DFT results

(010)-oriented orthorhombic Cr$_{2}$B surface, Cr-terminated, with Cr$_{2}$B$_{2}$ beneath; r2SCAN; electron work function 3.95 eV [lab value: Cr2B (Fddd): work function 2.46 eV (extrapolated to 0 K from linear high-temperature dependence)]
hafnium titanium nitride (Hf$_{3}$TiN$_{2}$) (Amm2, #38), (011) facet, terminated by half a layer of Hf, with Hf, N and Hf beneath; r2SCAN; electron work function 3.88 eV